Nb₃SnGe₅ (space group C2) by MACE-MPA-0 (machine-learned potential) => heat of formation -0.3 eV per atom
NiSnN2 (space group I-42d) by vdW-DF-C09 => heat of formation 0.1 eV per atom
Ca2Pd2Zn (space group Immm) by r2SCAN+D3(BJ) => heat of formation -0.7 eV per atom
Nb₅Cu₃ (space group P4/mmm) by PET-OMAD-S (machine-learned potential) => heat of formation 0.1 eV per atom
palmierite-type Ba₃Nb₂O₈ by SevenNet-0 (machine-learned potential) => heat of formation -2.9 eV per atom
Pb₂MgSn₃S₆ (space group C2/m) by PET-MAD-S 1.6 (machine-learned potential) => heat of formation -0.7 eV per atom
CaTiIrAl (space group F4̄3m) by DFT-PBEsol => heat of formation -0.4 eV per atom
TiW₃C₂N₂ (space group P3m1) by RPA@PBEsol (remark: doubtful: it includes the strain energy of another functional's geometry) => heat of formation -0.3 eV per atom
Ba2MgMoO6 (space group Fm-3m) by AM05 (remark: doubtful: it includes the strain energy of another functional's geometry) => heat of formation -2.6 eV per atom
Hf₄Mo (space group Fmmm) by DFT-PBEsol => heat of formation 0.1 eV per atom
Ta3Cr4 (space group I4/mmm) by MACE-MPA-0 (machine-learned potential) => heat of formation 0.0 eV per atom
Pb₃Cd₂S₄Se (space group R3m) by DFT-PBEsol => heat of formation -0.5 eV per atom
CeNiCd (space group P6̄2m) by DFT-PBEsol => heat of formation -0.2 eV per atom
Cm3CdO4 (space group R-3m) by DFT-PBEsol => heat of formation -2.3 eV per atom
Ti₃V₃Ir₂ (space group R32) by DFT-HSE06 => heat of formation -0.6 eV per atom
SrNiPdSi (space group P3̄m1) by SOGGA => heat of formation -0.6 eV per atom
SrRhAs (space group P2₁3) by DFT-r2SCAN => heat of formation -1.0 eV per atom
PbHgTe₂ (space group Amm2) by DFT-HSE06 (remark: doubtful: it includes the strain energy of another functional's geometry) => heat of formation -0.2 eV per atom
Fe₂Pt₃Cu₂ (space group C2/m) by DFT-HSE06 => heat of formation -0.3 eV per atom
Cd₃Zn₂SSe₄ (space group R3m) by DFT-r2SCAN => heat of formation -0.8 eV per atom
Ni₃Sn (space group I4/mmm) by DFT-r2SCAN => heat of formation -0.1 eV per atom [lab value: Ni3Sn (P63/mmc): formation enthalpy = -97.3 kJ/mol (298 K)]
LaTaO₄ (space group Pbca) by DFT-HSE06 (remark: doubtful: it includes the strain energy of another functional's geometry) => heat of formation -3.4 eV per atom
Ni₄CuSn₂Sb (space group I4/mmm) by DFT-PBEsol => heat of formation 0.2 eV per atom
FeRh₄Zn₂Sn (space group P4/mmm) by DFT (LDA) => heat of formation -0.4 eV per atom
CaCu₆Ge₂ (space group P4/mmm) by PET-OMAD-S (machine-learned potential) => heat of formation -0.2 eV per atom
Sr₄Ag₃Sn (space group Pmm2) by DFT-PBEsol => heat of formation -0.4 eV per atom
Al4NP2As (space group Pmm2) by r2SCAN+SOC => heat of formation -0.7 eV per atom
TiSn₂O₆ (space group P3̄1m), P-31m order with 33% unlike pairs by DFT-r2SCAN => heat of formation -2.3 eV per atom
AgAlClBr3 (space group P1) by DFT-r2SCAN => heat of formation -1.2 eV per atom
La₂CoLiC (space group P4/mmm) by MACE-MPA-0 (machine-learned potential) => heat of formation -0.1 eV per atom
SnW₃Se₈ (space group Imm2) by rev-vdW-DF2 => heat of formation -0.3 eV per atom
Os₄Si₃Ge₃ (space group C222) by DFT-r2SCAN => heat of formation -0.2 eV per atom